Calculated properties

Q: What does CHGNet 0.3.0+D3(BJ) (machine-learned potential) give for Cd2Mg2S3Se (Pmm2)?
A: The volume is 24.5 Å³/atom.

Q: What does DFT (PBEsol) give for AlGa2P2Sb (P3m1) (under an applied pressure of 6 GPa)?
A: The volume is 21.3 Å³/atom.